Bi<sub>2</sub>SbS<sub>2</sub> in C2/m, no. 12 / HSE06 hybrid DFT / min. Sb–1NN distance 2.804 Å / maximum first-shell bond length around antimony 3.687 Å
AlInB<sub>8</sub>P<sub>6</sub>Sb<sub>4</sub> in Pm, no. 6 / HSE06 hybrid DFT / min. Sb–1NN distance 2.197 Å / maximum first-shell bond length around antimony 2.254 Å
BaLaNiSbO<sub>6</sub> in Cm, no. 8 / HSE06 hybrid DFT / min. Sb–1NN distance 1.969 Å / maximum first-shell bond length around antimony 1.999 Å
In<sub>4</sub>BAs<sub>3</sub>Sb<sub>2</sub> in Cm, no. 8 / r2SCAN meta-GGA / min. Sb–1NN distance 2.309 Å / maximum first-shell bond length around antimony 2.461 Å